Computed values

## single Mo adatom on Co(0001) with Zn in a quarter of its top layer
RPBE results
remark: the added element's arrangement is assumed
d(ad–Co), shortest, most stable site: 2.24 angstrom
h_ad at the global-minimum site (zero at the clean surface's outermost atom): 1.27 angstrom
Bader charge at the most stable site: 0.32 e
Hirshfeld spin moment (absolute value) of the adsorbed atom at its global-minimum adsorption site: 0.72 μB